Computed values

HSE06 gives Ni₃Al₂AgCu₉ (space group Cm) (remark: doubtful: it includes the strain energy of another functional's geometry) a formation energy referenced to the R3m phases of NiAgCu₃ and NiAlCu₃ of 10.54 meV/atom.